Computed values

compound & space group & system & theory & result \\
\hline
K$_{3}$RbSeS$_{4}$ & R3m & - & MACE-MPA-0 (machine-learned potential) & G$_{Hill}$ 6.57 GPa; E$_{Hill}$ 17.14 GPa; largest normal-mode wavenumber at the simulation cell's Brillouin-zone center 293.0 cm-1; ΔE$_{mix}$ vs. P$\bar{4}$3m Rb$_4$SeS$_4$ and P$\bar{4}$3m K$_4$SeS$_4$ 2.424 meV atom⁻¹; polycrystalline Poisson's ratio ν (Hill average) 0.304; longitudinal wave velocity of the polycrystalline aggregate 3.191 km/s \\
SnGeSTe(11$\bar{2}$0) & R3m & 6.2 Å thin film & DFT (PBE) & E$_{vac}$ − E$_{VBM}$ 4.46 eV \\